Calculated properties

formula; case; theory; remark; C_Q(⁶⁷Zn) [MHz]
amorphous InGaZnO4 (cooled at 3 K/ps); "Zn atom (bonded to 5 O; 2.61 Å from the defect) at interstitial H (charge -1; as a hydroxyl; nearest metals Zn at 2.5 Å, Zn at 2.6 Å, Ga at 2.7 Å, Zn at 2.8 Å and Ga at 3.2 Å)"; HSE06 on r2SCAN geometries; "such values missed their lab check; a learned potential made the glass; metals trap two of the electrons, and in HSE06 such forms are almost never as stable as charge +1; includes a lasting rearrangement of the glass; the sign means little, as η is near 1"; -19.8